HfAuAg (space group P4/nmm) / PET-OMAD-S (machine-learned potential) / lowest optical phonon at the zone centre (negative if imaginary): 74.01 cm⁻¹
Ti2CuAl4 (space group R3m) / PET-MAD-S 1.6 (machine-learned potential) / lowest optical phonon at the zone centre (negative if imaginary): 53.65 cm⁻¹
FeCo5Ni12 (space group Cmmm) / MEAM (force field) / lowest optical phonon at the zone centre (negative if imaginary): 114.0 cm⁻¹
LaZnSi (space group I-4m2) / MACE-MPA-0 (machine-learned potential) / lowest optical phonon at the zone centre (negative if imaginary): 93.69 cm⁻¹
Zr4FeGa (space group P4/mcc) / MACE-MPA-0 (machine-learned potential) / lowest optical phonon at the zone centre (negative if imaginary): 73.70 cm⁻¹
Au3ZnSn3 (space group R-3) / DFT-PBEsol / lowest optical phonon at the zone centre (negative if imaginary): 17.93 cm⁻¹
CaMg5Sn6 (space group C2/m) / MACE-MPA-0 (machine-learned potential) (remark: doubtful) / lowest optical phonon at the zone centre (negative if imaginary): 31.95 cm⁻¹
FeCo2Pt (space group P4mm) / PET-OMat-S (machine-learned potential) / lowest optical phonon at the zone centre (negative if imaginary): 99.85 cm⁻¹
NaLiZnTe2 (space group P3m1) / PET-MAD-S 1.6 (machine-learned potential) / lowest optical phonon at the zone centre (negative if imaginary): 52.96 cm⁻¹
Ta5WRu4 (space group P4/mmm) / DFT-PBEsol / lowest optical phonon at the zone centre (negative if imaginary): 48.30 cm⁻¹
Ba2AuCuAs2 (space group P-6m2) / PET-MAD-S 1.6 (machine-learned potential) / lowest optical phonon at the zone centre (negative if imaginary): 59.09 cm⁻¹
VRuAg2 (space group P4/nmm) / DFT-PBEsol / lowest optical phonon at the zone centre (negative if imaginary): 60.03 cm⁻¹
Sr2GaNbO6 (space group I4/m) / DFT-PBEsol / lowest optical phonon at the zone centre (negative if imaginary): 24.42 cm⁻¹ / mean electronic relative permittivity: 4.795 / long-wavelength refractive index (mean over directions): 2.190 / birefringence (extraordinary less ordinary index): 0.013
Mg2ScPd (space group F-43m) / DFT-PBEsol / lowest optical phonon at the zone centre (negative if imaginary): 104.0 cm⁻¹
BaMgBiH (space group P3m1) / DFT-PBEsol / lowest optical phonon at the zone centre (negative if imaginary): 76.23 cm⁻¹
Sc2MoSi2 (space group P4/mbm) / DFT-PBEsol / lowest optical phonon at the zone centre (negative if imaginary): 125.4 cm⁻¹